Computed values

Q: What does PBEsol+DMFT give for trigonal NiRe2O8 (P-3m1) (+1% biaxial strain parallel to (0001))?
A: The calculated band gap is 3.37 eV.

Task: estimate the SevenNet-0 (machine-learned potential) result for rhombohedral K5H4F (R-3m) ([0001], [11-20] shear strain component = +1.2%) (remark: without LO-TO splitting).
Answer: top optical phonon 684 cm⁻¹

Q: What does DFT-HSE06 give for tetragonal OsB (I41md)?
A: The calculated band gap is 0.00 eV.

Task: estimate the DFT-r2SCAN result for tetragonal ZrTiNb2Si2 (P4mm).
Answer: density 6.067 g/cm³, mean distance to the nearest neighbour 2.694 Å, lattice constant a 3.774 Å, lattice constant c 7.321 Å and mean distance from the Nb site to its 8 nearest neighbours 2.695 Å

Q: What does BEEF-vdW give for tetragonal Hf2SnBi3 (P-4m2)?
A: The density of states within about 0.4 eV of the Fermi level is 0.469 states/eV per atom.

Task: estimate the r2SCAN+D3(BJ)-ATM result for monoclinic InGaScAsS3 (Cm).
Answer: volume 25.9 Å³ per atom

Task: estimate the evGW0@r2SCAN result for orthorhombic Ga3Al2AsSb4 (Imm2) (+1.5% axial strain in the [010] direction).
Answer: calculated band gap 0.94 eV

Task: estimate the PET-OMAD-S (machine-learned potential) result for tetragonal In4P2AsSb (P-42m).
Answer: elastic constant C44 32.96 GPa, Poisson's ratio (Hill average) 0.296, Vickers hardness (empirical estimate) 3.861 GPa, longitudinal speed of sound in a polycrystal 4.091 km/s, transverse speed of sound in a polycrystal 2.201 km/s and elastic Debye temperature 240.3 K

Task: estimate the TM result for tetragonal InBSb2 (P-4m2) (-0.8% axial strain in the [001] direction).
Answer: density of states within about 0.2 eV of the Fermi level 0.121 states/eV per atom, energy relative to the unstrained cell 0.376 meV/atom and uniaxial stress, positive in tension -0.593 GPa

Q: What does DFT-HSE06 give for tetragonal CuTe (P42/mnm)?
A: The density of states within about 0.2 eV of the Fermi level is 0.454 states/eV per atom.

Task: estimate the DFT-r2SCAN result for orthorhombic Zr2CoIr3In2 (C222).
Answer: volume 16.7 Å³ per atom

Q: What does MACE-MPA-0 (machine-learned potential) give for orthorhombic Mg2HgZnTe4 (Pmm2) (+0.8% biaxial strain parallel to (100))?
A: The energy relative to the unstrained cell is 0.899 meV/atom and the mean in-plane stress, positive in tension is 0.528 GPa.

Task: estimate the r2SCAN+rVV10 result for rhombohedral PbIn2S2Te2 (R3m).
Answer: lowest optical phonon at the zone centre (negative if imaginary) -58.24 cm⁻¹

Q: What does optB88-vdW give for orthorhombic BaPtAu4 (Cmmm)?
A: The density of states within about 0.2 eV of the Fermi level is 0.300 states/eV per atom.

Q: What does DFT-r2SCAN give for orthorhombic In2GaAsBi2 (Imm2) (keeping the In2GaAsSb2 lattice)?
A: The mean distance to the nearest neighbour is 2.603 Å and the mean distance from the Bi site to its 4 nearest neighbours is 2.801 Å.

Task: estimate the DFT-r2SCAN result for trigonal In4GaAlP6 (P3m1) (remark: doubtful: two programs disagree under PBEsol).
Answer: energy of formation -0.43 eV per atom